Calculated properties

Hf2RhZr (P4/mmm), +1.6% uniaxial deformation along [110] / SG4 / V/N 19.3 Å3/atom
LaLuP2 (P4/mmm) / mBEEF / V/N 24.6 Å3/atom